First-principles data

At the r2SCAN-D4//ωB97X-D3(BJ) level, the gas-phase ligand substitution of HfF$_{4}$ with SiH$_{3}$N(CH$_{3}$)$_{2}$, giving Hf(N(CH$_{3}$)$_{2}$)F$_{3}$ and releasing SiH$_{3}$F (remark: not checked against measurements) shows a reaction enthalpy at 298 K of 24.5 kJ/mol. According to PBE0-D3(BJ), the gas-phase reaction Ca(OMe)2 → CaH(OMe) + HCHO (remark: not checked against measurements) has a reaction enthalpy at 298 K of 256.0 kJ/mol and a reaction entropy at 298 K and 1 bar of 158 J/(mol K). At the ωB97M-V//PBE0-D3(BJ) level, the gas-phase reaction SiMe3(NHtBu) → SiMe3(NH2) + Me2C=CH2 (remark: not checked against measurements) shows a reaction enthalpy at 298 K of 60.7 kJ/mol, a Gibbs energy of reaction at 298 K and 1 bar of 5 kJ/mol, a Gibbs energy of reaction at 500 K and 1 bar of -35 kJ/mol and a Gibbs energy of reaction at 700 K and 1 bar of -75 kJ/mol. At the optB88-vdW//PBE0-D3(BJ) level, the gas-phase reaction WOBr → WBr + O (remark: not checked against measurements) shows a reaction enthalpy at 298 K of 771.1 kJ/mol. According to ωB97M(2)//PBE0-D3(BJ), the gas-phase reaction V(NtBu)(OiPr)3 → V(NtBu)(OH)(OiPr)2 + propene (remark: not checked against measurements) has a reaction enthalpy at 298 K of 80.3 kJ/mol. According to ωB97M-V//ωB97X-D3(BJ), the gas-phase protolysis SiCl4 + N2H4 → SiCl3NHNH2 + HCl has a reaction enthalpy at 298 K of 10.4 kJ/mol, a Gibbs energy of reaction at 100 °C and 1 bar of 9.0 kJ/mol, a Gibbs energy of reaction at 200 °C and 1 bar of 8.8 kJ/mol, a Gibbs energy of reaction at 300 °C and 1 bar of 8.4 kJ/mol and a Gibbs energy of reaction at 400 °C and 1 bar of 7.9 kJ/mol. According to ωB97M-V//PBE0-D3(BJ), the gas-phase reaction Bi(NEtMe)3 → BiH(NEtMe)2 + MeN=CHMe (remark: not checked against measurements) has a reaction enthalpy at 298 K of 78.0 kJ/mol, a Gibbs energy of reaction at 298 K and 1 bar of 22 kJ/mol, a Gibbs energy of reaction at 500 K and 1 bar of -18 kJ/mol and a Gibbs energy of reaction at 700 K and 1 bar of -58 kJ/mol. According to ωB97M(2)//PBE0-D3(BJ), the gas-phase reaction Y(OiPr)3 + H2O → Y(OH)(OiPr)2 + iPrOH (remark: not checked against measurements) has a reaction enthalpy at 298 K of 7.3 kJ/mol. At the CCSD(T)//PBE0-D3(BJ) level, the gas-phase reaction AsH2(NiPr2) → AsH3 + iPrN=CMe2 (remark: not checked against measurements) shows a reaction enthalpy at 298 K of 27.0 kJ/mol. According to ωB97M-V//PBE0-D3(BJ), the gas-phase reaction TiCp(OMe)3 + SiH4 → TiCpH(OMe)2 + SiH3(OMe) (remark: not checked against measurements) has a reaction enthalpy at 298 K of 32.4 kJ/mol, a Gibbs energy of reaction at 298 K and 1 bar of 26 kJ/mol, a Gibbs energy of reaction at 500 K and 1 bar of 21 kJ/mol and a Gibbs energy of reaction at 700 K and 1 bar of 16 kJ/mol. At the ωB97M(2)//PBE0-D3(BJ) level, the gas-phase reaction Al(CH3)2Cl → Al(CH2)Cl + CH4 (remark: not checked against measurements) shows a reaction enthalpy at 298 K of 292.8 kJ/mol. According to CCSD(T)//PBE0-D3(BJ), the gas-phase reaction Al(CH3CH(CH2)CH3)2Cl → Al(CH3CH(CH2)CH3)(CH3)Cl + CH3CHCH2 (remark: not checked against measurements) has a reaction enthalpy at 298 K of 77.7 kJ/mol. At the RPBE//PBE0-D3(BJ) level, the gas-phase reaction CH2C(OH)CHCO → CH2C(CH)OH + CO (remark: not checked against measurements; a species has a lower, rearranged form) shows a reaction enthalpy at 298 K of 284.9 kJ/mol. According to CCSD(T)//PBE0-D3(BJ), the gas-phase reaction SiH3(OSiMe3) → SiH2 + SiMe3(OH) (remark: not checked against measurements) has a reaction enthalpy at 298 K of 331.1 kJ/mol. At the ωB97M(2)//PBE0-D3(BJ) level, the gas-phase reaction NbCl5 → NbCl4 + Cl (remark: not checked against measurements) shows a reaction enthalpy at 298 K of 281.7 kJ/mol. According to CCSD(T)//ωB97X-D3(BJ), the reaction ZnCl$_{2}$(g) + SiH$_{4}$(g) → Zn(SiH$_{3}$)Cl(g) + HCl(g) (remark: not checked against measurements) has a reaction enthalpy at 298 K of 89.8 kJ/mol. According to ωB97M-V//ωB97X-D3(BJ), the gas-phase reaction HfCp2Cl2 + cyclo[CH2SiH2CH2SiH2] → Hf(CH2SiH2CH2SiH2Cl)Cp2Cl (second reactant: a molecular model of a carbosilane ring of two Si; surface modeled: a low-k organosilicate) (remark: not checked against measurements) has a reaction enthalpy at 298 K of -16.6 kJ/mol, a Gibbs energy of reaction at 100 °C and 1 bar of 49.5 kJ/mol, a Gibbs energy of reaction at 200 °C and 1 bar of 68.4 kJ/mol, a Gibbs energy of reaction at 300 °C and 1 bar of 87.3 kJ/mol and a Gibbs energy of reaction at 400 °C and 1 bar of 106.2 kJ/mol. According to ωB97M-V//ωB97X-D3(BJ), the gas-phase ligand exchange MoOCl3 + Al(CH3)3 → MoO(CH3)Cl2 + Al(CH3)2Cl (remark: not checked against measurements) has a reaction enthalpy at 298 K of -81.8 kJ/mol, a Gibbs energy of reaction at 100 °C and 1 bar of -81.6 kJ/mol, a Gibbs energy of reaction at 200 °C and 1 bar of -82.2 kJ/mol, a Gibbs energy of reaction at 300 °C and 1 bar of -82.9 kJ/mol and a Gibbs energy of reaction at 400 °C and 1 bar of -83.8 kJ/mol. At the CCSD(T)//ωB97X-D3(BJ) level, the gas-phase reaction MoOCl4 + SiF(OSiH3)3 → MoOCl3F + SiCl(OSiH3)3 (second reactant: a molecular model of a fluoride; surface modeled: silica) (remark: not checked against measurements) shows a reaction enthalpy at 298 K of 48.6 kJ/mol. At the ωB97M(2)//PBE0-D3(BJ) level, the gas-phase reaction IrCp(C2H4)2 + H2 → IrH(C2H4)2 + CpH (remark: not checked against measurements) shows a reaction enthalpy at 298 K of 221.4 kJ/mol. According to r2SCAN-D4//PBE0-D3(BJ), the gas-phase reaction VO(OtBu)3 → VO(OH)(OtBu)2 + Me2C=CH2 (remark: not checked against measurements) has a reaction enthalpy at 298 K of 80.9 kJ/mol. According to r2SCAN-D4//ωB97X-D3(BJ), the protolytic elimination of HF from MoOF$_{4}$ + CH$_{3}$OH to form MoO(CH$_{3}$O)F$_{3}$ in the gas phase (remark: the same calculation in ωB97M-V missed its lab check on transition metals' reaction enthalpies) has a reaction enthalpy at 298 K of -6.3 kJ/mol. At the r2SCAN-D4//PBE0-D3(BJ) level, the gas-phase reaction Al(OMe)3 + HF → AlF(OMe)2 + MeOH (remark: not checked against measurements) shows a reaction enthalpy at 298 K of -48.3 kJ/mol. According to r2SCAN-D4//ωB97X-D3(BJ), the protolytic elimination of CH$_{4}$ from SiH(CH$_{3}$)$_{3}$ + N$_{2}$H$_{4}$ to form SiH(CH$_{3}$)$_{2}$(NHNH$_{2}$) in the gas phase has a reaction enthalpy at 298 K of -60.0 kJ/mol.